| crystal | space group | method | remark | highest Γ-point phonon frequency [1/cm] |
|---|---|---|---|---|
| tetragonal NbRh4Al5 intermetallic | P4/mmm, No. 123 | PET-MAD-S 1.6 (machine-learned potential) | without LO-TO splitting | 399 |